DFT results

We ran r2SCAN+rVV10 on Pt4S3Se2Te3 in P3m1 and found that its V/N is 22.0 Å3/atom. We ran PET-MAD-S 1.6 (machine-learned potential) on Mo3Ru2Cu3 in Amm2 and found that its V/N is 13.7 Å3/atom. When In2SnSe5 in P1 is calculated with r²SCAN, the m_e* is 0.22 m0. We ran PET-OMat-S (machine-learned potential) on Ta2V2CN in Imm2 and found that its bulk modulus K is 209 GPa.